According to DFT-PBEsol, Ti3MoAl2 in Cmmm has a bulk modulus of 141 GPa.
According to MACE-MPA-0 (machine-learned potential), the Ti-Pt compound TiPt<sub>2</sub> in I4<sub>1</sub>/amd, No. 141 has a bulk modulus of 231 GPa.
At the HISS level, TlIrS2 in P63/mmc shows a bulk modulus of 84 GPa.
According to DFT-HSE06, the yttrium copper silver oxide Y<sub>2</sub>CuAgO<sub>4</sub> in P-6m2, No. 187 has a bulk modulus of 118 GPa.
According to MACE-MPA-0 (machine-learned potential), the cesium magnesium silicide Cs<sub>2</sub>MgSi in Cmcm, No. 63 has a bulk modulus of 14 GPa.
At the PET-OMat-S (machine-learned potential) level, FeAg8 in I4/mmm shows a bulk modulus of 85 GPa.
At the MACE-MPA-0 (machine-learned potential) level, the Ti-Ni-Cu compound TiNi<sub>5</sub>Cu<sub>10</sub> in Cmmm, No. 65 shows a bulk modulus of 145 GPa.
According to MACE-MPA-0 (machine-learned potential), the Ta-W-Mo compound TaW<sub>5</sub>Mo in Fmm2, No. 42 has a bulk modulus of 344 GPa.
According to DFT-PBEsol, the Mo-Co-Ni compound MoCo<sub>2</sub>Ni in P4/mmm, No. 123 has a bulk modulus of 280 GPa.
According to MACE-MPA-0+D3(BJ) (machine-learned potential), the vanadium hafnium platinum sulfide VHf<sub>2</sub>Pt<sub>2</sub>S<sub>10</sub> in P-3m1, No. 164 has a bulk modulus of 45 GPa.
According to MACE-MPA-0 (machine-learned potential), the Ta-Mn-Pd compound Ta<sub>3</sub>Mn<sub>2</sub>Pd in P4/mmm, No. 123 has a bulk modulus of 207 GPa.
At the PET-OMAD-S (machine-learned potential) level, the indium gallium nitride InGa<sub>3</sub>N<sub>4</sub> in R3m, No. 160 shows a bulk modulus of 162 GPa.